Computed values

Task: estimate the r2SCAN result for ZnBe$_{3}$O$_{4}$ (space group I-42m).
Answer: average volume per atom 8.0 A^3/atom

Task: estimate the r2SCAN result for NiGe (space group P63/mmc).
Answer: mass density 7.92 g/cm^3, cohesion energy 4.49 eV/atom and DOS at the Fermi level 0.44 per eV per atom